Computed values

cubic barium silicofluoride (Fm-3m); PBEsol; static relative permittivity 4.7
monoclinic ordered Mg0.25Hg0.25Zn0.25Cd0.25Te (Cm); evGW0@r2SCAN; theoretical E_gap 1.60 eV